With HSE06, we obtain for barium metasilicate (BaSiO3) in P212121, #19 a theoretical min. direct gap of 6.497 eV.
With r²SCAN, we obtain for AgGaSe2O8 in C2/m, #12 a unit-cell edge length a of 8.142 Å, a lattice constant b of 5.402 Å and a length of lattice vector c of 7.268 Å.
Calculations on HfTi3Ta4Si4 in Amm2, #38 with PBEsol yield a heat of formation of -0.59 eV/atom.
Calculations on NbMoCu2Al8 in P312, #149 with rVV10 yield a N(E) within ~0.4 eV of EF of 0.608 states/eV per atom.
With DD-r2SCANH, we obtain for neutral interstitial O in Ag3BrI2 in Cm, #8 (simulation box of 30 atoms) a theoretical width of the largest electronic gap close to EF of 3.232 eV and a theoretical ε(lowest unoccupied) − ε(highest occupied) of 3.232 eV.
Calculations on a neutral Sn vacancy (site 1 of 2) in Sn2Si6C7Ge in R3m, #160 (48 atoms per supercell, pure elements as reference) with r2SCAN+SOC (remark: doubtful: it includes the strain energy of another functional's geometry) yield an E_form of 4.22 eV.
With OFR2, we obtain for Al substituting for Ge (site 1 of 2) in Y8Ge5Sn in I-4 (20% Al) a N(E) within ~0.4 eV of EF of 0.503 states/eV per atom.
With PET-MAD-S 1.6 (machine-learned potential), we obtain for V4AlB5 in Amm2, #38 a B0 of 194 GPa.
With r²SCAN, we obtain for Ru6Cu2IrCo6 in Cm, #8 (remark: not the ground state; doubtful: it includes the strain energy of another functional's geometry) a mixing energy relative to Ru2IrCo2 and Ru2CuCo2 in the R3m structure of 15.78 meV per atom.
Calculations on Mg4La4Bi3SbO2 in Amm2, #38 with r²SCAN yield a heat of formation of -1.40 eV/atom.
With r²SCAN, we obtain for a (100) slab of SrCa4S5 in C2/m, #12 (5.8 Å thick) an E_surf of 1.39 J/m^2.
With r2SCAN+D3(BJ), we obtain for a neutral La vacancy (site 2 of 3) in La3LuO6 in Pm, #6 (simulation box of 30 atoms) (remark: doubtful) a total magnetic moment per cell of 3 Bohr magnetons.
Calculations on the (001) surface of Ti2Rh in I4/mmm (4.8 Å film) with r2SCAN+D3(BJ)-ATM yield an E_vac − EF of 3.81 eV.
With HSE12s, we obtain for NiCu2Al2 in R3m, #160 a N(E) within ~0.4 eV of EF of 0.307 states/eV per atom.
Calculations on a neutral Al vacancy (site 2 of 4) in TiWPt2Al4 in Pmm2, #25 (simulation box of 32 atoms) with rev-vdW-DF2 yield a N(E) within ~0.4 eV of EF of 0.609 states/eV per atom.
Calculations on In7NP6 in Imm2, #44 with HISS yield a theoretical width of the largest electronic gap close to EF of 0.807 eV and a theoretical ε(lowest unoccupied) − ε(highest occupied) of 0.807 eV.